Q: What does rev-vdW-DF2 give for the surface reaction RhF6(ads) + BH2(ads) → RhF5(ads) + BH2F(ads) on Rh(111) (remark: this method puts whole depositions too far uphill)?
A: The reaction energy relative to isolated adsorbed species, without coadsorbate interactions is -0.56 eV.

Q: What does rev-vdW-DF2 give for SiCl2N(C(CH3)(NCH(CH3)2))(CH(CH3)2)* → iPr-amd* + SiCl2* on the Ni/Si-terminated NiSi(111) surface (iPr-amd: N,N'-diisopropylacetamidinate) (remark: not checked against measurements)?
A: The reaction energy relative to isolated adsorbed species, without coadsorbate interactions is -0.57 eV.

Q: What does r2SCAN + T-matrix and Boltzmann transport give for boron-site sodium in BN (#216) (charge -2, defect conc. 1E20 cm-3, w/o free-carrier scattering) (remark: this method missed its lab check on dopants that give free carriers; the defect's scattering is probably a little low)?
A: The mean defect scattering rate of 3 THz phonons is 0.52 ns⁻¹, the mean defect scattering rate of 4 THz phonons is 2.1 ns⁻¹, the mean defect scattering rate of 6 THz phonons is 36 ns⁻¹, the mean defect scattering rate of 8 THz phonons is 560 ns⁻¹, the mean defect scattering rate of 12 THz phonons is 110 ns⁻¹ and the mean defect scattering rate of 16 THz phonons is 130 ns⁻¹.

Task: estimate the DFT-r2SCAN result for an unsupported (110) film with a thickness of 0.68 nm, made of MoSi2 (#139) (3-atomic-layer-thick film) (remark: this method missed its lab check on elements' work functions).
Answer: work function Φ 4.17 eV

Q: What does RPBE//rev-vdW-DF2 give for the RhCl(PF3)2* + AlCl3* → Rh(PF3)2* + AlCl4* step on the (110) surface of RhAl with mixed Al/Rh termination (remark: this method puts whole depositions too far uphill)?
A: The reaction energy relative to isolated adsorbed species, without coadsorbate interactions is -0.55 eV.

Q: What does DFT-HSE06 give for wurtzite AlN with Y on 4.17% of the cation sites (stress-free, one quasi-random Al46Y2N48 cell, single domain) (remark: not checked against measurements)?
A: The stiffness coefficient C11 is 381 GPa, the stiffness coefficient C12 is 140 GPa, the stiffness coefficient C13 is 114 GPa, the stiffness coefficient C33 is 352 GPa and the stiffness coefficient C44 is 115 GPa.

Q: What does DFT-PBEsol give for Ni (Fm-3m) (in shear on (110) along [1-10], other stresses relaxed)?
A: The E_strain at shear strain γ = 19.2% is 65.2 meV atom⁻¹ and the E_strain at shear strain γ = 21% is 73.9 meV atom⁻¹.

Task: estimate the PBE0-D3(BJ)//ωB97X-D3(BJ) result for the abstraction Al(CH3)2Cl(g) + Cl(g) → Al(CH2)(CH3)Cl(g) + HCl(g) (remark: the same calculation in ωB97M-V missed its lab check on activation energies; the saddle lies below the separated products).
Answer: ΔH‡(298 K) relative to separated reactants on the doublet surface -48.4 kJ/mol

Q: What does DFT-r2SCAN give for an O vacancy near the interface of HfO2/SiO2 on the Si(110) substrate (1.9 Å into the amorphous SiO2 from interface 1, the upper (110) face of Si against SiO2, total charge 0, reaction: Si-Si + H2 → Si-H + H-Si) (remark: one path at one site in one model; only H's modes are counted; not checked against measurements)?
A: The ZPE correction to the forward barrier (H) is -0.079 eV, the zero-point energy of the transition state minus that of the reactant state, with deuterium is -0.056 eV, the zero-point correction to the reverse barrier with hydrogen is -0.144 eV, the ΔE_ZPE,rev (D) is -0.102 eV, the ΔE_ZPE (reaction, H) is 0.065 eV and the ΔE_ZPE (reaction, D) is 0.046 eV.

Task: estimate the HSE06-D3(BJ)//r2SCAN+rVV10 result for the reaction CH3* → CH2* + H* (decomposition of an adsorbed fragment; the group's H moves to a surface C atom that is two bonds from its site) at two neighbouring top atoms (C-CH3 and bare C) on otherwise H-covered diamond(111) (0.88 nm² cell) (remark: its k-points omit Γ, so the gap may be too wide).
Answer: calculated E_gap (thin slab, incl. surface states, before reaction) 3.01 eV, energy of the slab's highest occupied state with respect to vacuum prior to reaction -4.44 eV, slab LUMO energy relative to vacuum before the reaction step -1.43 eV, calculated thin-slab E_g at the TS including surface states 2.35 eV and calculated E_LUMO − E_HOMO of the thin slab with the products on the surface (surface states counted) 2.82 eV

Task: estimate the optB88-vdW//rev-vdW-DF2 result for CH3O/γ-TiAl(110) (Al-terminated) (in-plane cell area 1.37 nm²) (remark: not checked against measurements).
Answer: ΔE_f per adsorbate at θ = 0.7 nm⁻² (ref. CH4(g), H2O(g), H2(g)) -0.35 eV, ΔE_f per adsorbate at θ = 2.9 nm⁻² (ref. CH4(g), H2O(g), H2(g)) -0.46 eV, ΔE_f per adsorbate at θ = 4.4 nm⁻² (ref. CH4(g), H2O(g), H2(g)) -0.44 eV and ΔE_f per adsorbate at θ = 8.8 nm⁻² (ref. CH4(g), H2O(g), H2(g)) -0.29 eV

Q: What does rev-vdW-DF2//r2SCAN+rVV10 give for the reaction O-H* + SiMe3(NMe2) → O-SiMe3* + HNMe2 (first ligand exchange) on hydroxylated monoclinic HfO2(-111), with 2.3 terminal OH, 2.3 bridging OH and 2.3 H2O per nm² (in-plane supercell area of 1.31 nm²) (remark: not checked against measurements)?
A: The adsorption energy E_ads of the reactant (negative = exothermic) is -0.70 eV, the ΔE_rxn (separated reactants → separated products) is -0.55 eV and the ΔE_rxn (separated reactants → separated products, best site found) is -0.76 eV.

Q: What does ωB97M-V//ωB97X-D3(BJ) give for the gas-phase dissociative electron attachment e⁻ + Sn(iPr)(NMe2) → Sn(iPr)⁻ + NMe2 (remark: not checked against measurements)?
A: The thermochemical threshold E_th(0 K) is 1.73 eV.

Task: estimate the PBEsol + Landauer transport result for the symmetric tilt grain boundary (107)[010] of C11b-type WSi2 (remark: the same calculation in r2SCAN missed its lab check on pure metals' clean boundaries; sensitive to the cell, as the crystal has few channels).
Answer: specific resistance 9.00 fΩ m², mean electron reflectance 59.7 % and area-normalised Landauer conductance, G/A 0.06631 ×10¹⁵ S/m²

Task: estimate the PBE0-D3(BJ)/SMD//B3LYP-D4 result for Zn–O scission by HF2⁻(aq) in a cluster model of In, Ga, Zn or Sn oxide such as IGZO or ITO (Zn(OH)(H2O)2–OGa(OH)2(H2O)) (3 additional explicit water molecules, 1 M etchant, pathway in which the metal first binds the incoming group) (remark: this method missed its lab check; the metal has fewer neighbors than in many solids, so may react far more easily than its film; the metal may hold too few waters; ωB97M-V's barriers on metals are below measured ones; forms with a further bridge, which can be much lower, were left out).
Answer: ΔG‡(25 °C, largest rise from reactants or any earlier minimum) 20.9 kJ/mol and log10 of the Eyring rate constant per bond (s⁻¹) at 25 °C and 1 M etchant 9.1

Task: estimate the RPBE//rev-vdW-DF2 result for the dissociation of adsorbed CH3O into adsorbed HCHO and H on Ru(10-11).
Answer: E_TS − E_IS, with the adsorbed reactant as initial state 0.84 eV

Task: estimate the HSE06-D3(BJ)//r2SCAN+rVV10 result for the etch step *Zr + *OH + HF(g) → *Zr-F + H2O(g) (HF turning OH into H2O; once the site has reacted with 1 HF) on bare monoclinic ZrO2(-111) (1.33 nm² cell) (remark: not checked against measurements).
Answer: ΔE_rxn (separated reactants → separated products) -0.27 eV, energy of the adsorbed product state with respect to the separated reactants -1.13 eV and desorption energy of the gaseous reaction product 0.86 eV

Q: What does rev-vdW-DF2 on r2SCAN+rVV10 geometries give for single Ir atom on free-standing monolayer 1H-MoTe2 with a single Mo vacancy (remark: not checked against measurements; leaving the opening costs more)?
A: The through-sheet diffusion barrier from the deepest site is 4.46 eV.

Q: What does B3LYP-D4/C-PCM with no outer waters give for the aqueous species LaCl2(H2O)7⁺ (capped square antiprismatic, singlet)?
A: The min. bond length (La-Cl) is 2.951 angstrom, the La–Cl bond length (max) is 3.066 angstrom, the r_min(La–O_water) is 2.639 angstrom and the greatest lanthanum–oxygen bond length to an aqua ligand is 2.678 angstrom.

Q: What does PBE0-D3(BJ)//ωB97X-D3(BJ) give for the gas-phase ion-pair formation e⁻ + AlMe(NEtMe) → AlMe⁺ + NEtMe⁻ + e⁻ (remark: not checked against measurements)?
A: The thermochemical threshold E_th(0 K) is 9.52 eV.

Q: What does r2SCAN+rVV10 give for one Y atom on free-standing pristine monolayer 1T-TiS2 (where it lands, in a periodic sheet of 48 atoms)?
A: The work function on the side with the atom is 4.16 eV.

Task: estimate the harmonic transition-state theory on RPBE//rev-vdW-DF2 result for the reaction Al(CH3CH(CH2)CH3)* + H* → Al* + CH3CH(CH3)CH3* on Al/Sc-terminated Al3Sc(111).
Answer: log10 of the forward rate constant in s⁻¹ at 200 °C, per site at unit coverages -8.6, log10 of the forward rate constant in s⁻¹ at 300 °C, per site at unit coverages -4.8, log10 of the forward rate constant in s⁻¹ at 400 °C, per site at unit coverages -2.1 and log10 of the site-normalized backward rate constant in s⁻¹ at unit coverages, 300 °C -4.4

Task: estimate the r2SCAN ΔSCF on r2SCAN+rVV10 geometries result for an O atom (in CO; bonded to C) of reacted CO (inserted into a surface Ge-Si bond) on Si0.5Ge0.5(100)(2×1) surface with one hydrogen atom bonded to each end of every dimer (adsorbed at an areal density of 0.82/nm²) (remark: not checked against measurements; one random arrangement of the alloy; other products may be lower; less sure, as electrons probably drifted into a level that the hole pulls down).
Answer: O 1s binding energy shift relative to O bonded to C in gas-phase CO -7.04 eV and final-state contribution to the O 1s core-level shift relative to O bonded to C in gas-phase CO -4.82 eV

Q: What does scalar-relativistic MP2 give for the O–I pair (neutral atoms, isolated) (lowest state found, E(AB) − E(A) − E(B)) (remark: not checked against measurements)?
A: The interaction potential at an internuclear distance of 1.8 Å is -2.188 eV.